DFT results

Calculations on a free-standing (001) film of 6 cation layers cut from polar orthorhombic (Pca21) Hf0.5Zr0.5O2 (polar axis c, Hf and Zr in alternate planes, 1×2 cell, with 2 × (OH⁻ added on the positive face and H⁺ added on the negative face), doped with 2 Dy for Hf and 1 O vacancy per 53 Å² cell, dopants in the outermost cation layer at the polarization's negative face) with PBEsol on r²SCAN+rVV10 geometries (remark: not checked against measurements; includes a lasting rearrangement of the host) yield a solution energy (taking up bixbyite Dy2O3 and giving off monoclinic HfO2) of -0.390 eV per Dy.